Compound & Space group & Theory & Result \\
\hline
trigonal Cr₂CaK₃Cl₉ & P3̄m1 & r2SCAN+U+rVV10 & μ_0M_s 0.24 T; spin polarization at the Fermi level 100 % \\
trigonal UNaRbBr₆ & P3̄1c & r2SCAN+U & μ_0M_s 0.065 T \\
triclinic CuNaKSi₄O₁₀ & P1̄ & r2SCAN+U & μ_0M_s 0.051 T \\
tetragonal NpTl₉Te₆ & I4/m & r2SCAN+rVV10 & μ_0M_s 0.089 T \\
rhombohedral BaMnSe₂O₈ & R3̄ & r2SCAN+U & μ_0M_s 0.34 T \\
K2Co3(SO4)3(OH)2·2H2O & Cmc21 & r2SCAN+U & μ_0M_s 0.11 T \\
rhombohedral Mn₃Ti₂Ge & R3̄m & r2SCAN meta-GGA & μ_0M_s 0.14 T; spin polarization at the Fermi level 10 % \\
monoclinic Ce₅B₂N₆ & C2/m & r2SCAN meta-GGA & μ_0M_s 0.25 T; spin polarization at the Fermi level 66 % \\